According to r²SCAN, an O atom (bonded to 2 In and 2 Zn; 3.89 Å from the defect) at interstitial H (charge -1; as H on metal; nearest metals In at 1.9 Å, In at 2.1 Å, In at 3.0 Å, Zn at 3.3 Å and Ga at 3.6 Å) in amorphous 4:2:3 indium-gallium-zinc oxide (remark: such values missed their lab check; a learned potential made the glass; usually not the lowest form at this charge; the sign means little, as η is near 1) has an electric quadrupole coupling constant C_Q of the O-17 nucleus of 1.96 MHz and an EFG asymmetry parameter η of 0.97.
According to PBE0-D3(BJ), the gas-phase reaction CH2CHCHCCH2 → CH2CHCCCH2 + H (remark: not checked against measurements) has a ΔH_rxn at 298 K of 343.8 kJ/mol and a molar reaction entropy at 298 K, 1 bar of 123 J/(mol K).
According to LAK on r2SCAN geometries, an O atom (bonded to 3 In at 2.09 to 2.15 Å) in In2O3 (amorphous) (no defects, quench #3) (remark: such values missed their lab check; a learned potential made the glass) has an electric quadrupole coupling constant C_Q of the O-17 nucleus of 4.45 MHz.
At the LDA on r2SCAN+rVV10 geometries level, polar orthorhombic Pca2₁ HfO2 with an O vacancy at the 180° domain wall on (010) (defect of charge 0 at the 3-coordinated O site (0.25, 0.75, 0.25) in paraelectric parent coordinates, one per 53 Å² of wall, tetragonal pattern unreversed, polar layers unshifted, oxygen staying within its cation tetrahedron as the wall advances) (remark: not checked against measurements) shows a barrier to the wall stepping through the defect in the more favorable direction of 0.100 eV, an energy barrier for the DW to step through the point defect, hard direction of motion of 0.100 eV, a ΔE_barrier for the DW to pass the defect, overall, easier direction of 0.247 eV, an overall activation energy for the domain wall to cross the defect, harder direction of 0.247 eV and an energy barrier for moving the defect-free domain wall over the same wall area of 0.191 eV.